{"compound": "ordered Si0.1Ge0.9", "space_group": "I-4m2", "method": "MACE-MPA-0 (machine-learned potential)", "shear modulus (Hill average) [GPa]": 43.28, "Young's modulus (Hill average) [GPa]": 108.9, "elastic constant C11 [GPa]": 140.8, "elastic constant C12 [GPa]": 29.57, "elastic constant C13 [GPa]": 54.87, "elastic constant C33 [GPa]": 116.0}